First-principles data

According to r²SCAN, tetragonal WCr2PtN (#123) has a unit cell dimension a of 3.948 angstrom, a lattice parameter c of 4.027 angstrom, a ρ of 13.14 g cm⁻³ and a mean nearest-neighbour distance of 2.146 angstrom.

At the r²SCAN level, rhombohedral CaLa2ZrO6 (#146) (remark: doubtful) shows a m_e* of 1.32 m_0.

According to PBEsol, monoclinic Pb3SnSe4 (#12) (under 2 GPa) has a mean atomic volume of 26.9 A^3/atom.

At the PBEsol level, monoclinic Co3Pt2Cu (#12) (under biaxial strain of -2.25% in the (001) plane, other dimensions fixed) shows a total magnetic moment per atom of 0.93 μB per atom.

At the PET-OMat-S (machine-learned potential) level, tetragonal V3Nb2Al (#123) shows a c44 of 7.77 GPa, a ν (Hill average) of 0.425, a longitudinal sound velocity v_l (polycrystalline) of 5.338 km s⁻¹, a speed of sound (shear waves, polycrystal) of 1.926 km s⁻¹ and a Debye temperature from elastic wave velocities of 260.9 K.

At the PET-OMAD-S (machine-learned potential) level, rhombohedral SrSnS2 (#166) shows a lowest zone-center optical phonon frequency (negative if imaginary) of 53.68 cm⁻¹.

At the rVV10 level, SiS (Cmc21) (+1.5% uniaxial strain along [100]) (remark: doubtful: the gap is so narrow that the bands may be crossed or inverted) shows a theoretical direct gap E_g,dir of 0.158 eV.

According to HSE06, monoclinic Al2SnGeSb2Te8 (#6) has a theoretical energy band gap of 0.40 eV.